First-principles data

rigid-ion Morse (force field) gives Sr2ZrTiO6 (I4/m) an energy difference ΔE with respect to the P4/mmm phase of -10.89 meV/atom.
PBE+rVV10L predicts that KRbAu2O4 (Amm2) (-1% biaxial strain in the (001) plane) has a calculated bandgap energy of 1.43 eV.